Simulation summary

According to rev-vdW-DF2, H adatom on the Mo(321) surface with an initial Cl areal density of 7.2 nm⁻² (cell cross-section 1.11 nm^2) has a net charge of the adsorbed species by Bader analysis of -0.41 e, an adsorption-induced work function change of -0.07 eV and a highest-frequency harmonic mode of the adsorbate of 1234 cm⁻¹. At the rev-vdW-DF2 level, I adatom on the Rh(111) surface with an initial Cl areal density of 7.0 nm⁻² (cell cross-section 1.01 nm^2) shows a net charge of the adsorbed species by Bader analysis of 0.14 e, an adsorption-induced work function change of 0.19 eV and a highest-frequency harmonic mode of the adsorbate of 138 cm⁻¹. According to rev-vdW-DF2, Ru(cymene)(tmm) adsorbed on Ru(0001) precovered with 10.1 H per nm² (1.59 nm² cell, cymene: p-cymene, tmm: trimethylenemethane) (remark: the search may have missed a lower arrangement of the layer) has a net charge of the adsorbed species by Bader analysis of 0.02 e. At the rev-vdW-DF2 level, SiH3N(CH3)2* on Si-terminated CoSi2(111) at a preadsorbed Cp coverage of 4.0 nm⁻² (cell cross-section 1.49 nm^2) (remark: an adsorbed state may be short-lived; the layer has a lower arrangement that the search missed) shows a net charge of the adsorbed species by Bader analysis of 0.01 e, an adsorption-induced work function change of -0.09 eV and a highest-frequency harmonic mode of the adsorbate of 3007 cm⁻¹.